DFT results

| Compound | Symmetry | Case | Theory | Remark | Result | experiment |
|---|---|---|---|---|---|---|
| ZrGeSi2O8 | P2/m, #10 | - | HSE06@PBE | - | calculated minimum direct band gap 3.443 eV | - |
| AuCuSnBi | P3m1 | -1% biaxial strain in the (11-20) plane | PBE | - | strain perpendicular to the (11-20) plane 1.261 % | - |
| CsCl-type thallous bromide | - | - | PBE | - | calculated bandgap 1.98 eV | band gap = 2.8 eV |
| zirconium titanate | I-4m2, #119 | (001)-plane biaxial strain: +3% | AM05 | - | elastic strain energy 18.37 meV atom⁻¹; avg. in-plane stress (+ = tension) 7.682 GPa | - |
| SnGeSiN4 | Pm, #6 | (100)-plane biaxial strain: -1% | PBE | - | cell parameter a 8.074 Å; lattice parameter b 3.120 Å; length of lattice vector c 8.081 Å; mass per unit volume 5.046 g/cm3; mean nearest-neighbour (NN) spacing 1.837 Å; d_min(Si–first shell) 1.718 Å | - |
| zinc-blende ZnS | F-43m | +1% biaxial strain in the (111) plane | PET-OMAD-S+D3(BJ) (machine-learned potential) | - | lowest zone-center optical phonon frequency (negative if imaginary) 285.4 cm-1 | - |
| LiCoMoO4 | P4_122, #91 | - | PBE+U | - | max. atomic spin moment ms 2.650 μ_B | - |
| BST 50/50 | I4mm, #107 | uniaxial [100] strain of -2% | PBEsol | doubtful | directionally averaged hole effective mass (harmonic mean) 1.138 mₑ | - |
| nickel monoxide | P4_2/mmc, #131 | +2% [100] uniaxial strain, lateral dimensions fixed | PBEsol | - | mean nearest-neighbour (NN) spacing 1.871 Å; d_min(Ni–first shell) 1.868 Å; longest Ni bond length in the first coordination shell 1.880 Å | - |
| Sn4C3Ge | P3m1, #156 | under biaxial strain of +1.5% in the (11-20) plane, other dimensions fixed | PET-MAD-S 1.6 (machine-learned potential) | - | elastic strain energy 6.061 meV atom⁻¹; avg. in-plane stress (+ = tension) 3.360 GPa | - |
| In2Al2N3P | Pmm2 | - | LDA | - | mean atomic volume 14.5 A^3/atom | - |
| Cr3PtN | Pm-3m, #221 | (111)-plane biaxial strain: +3.6% | PBE | - | mean atomic volume 11.8 A^3/atom | - |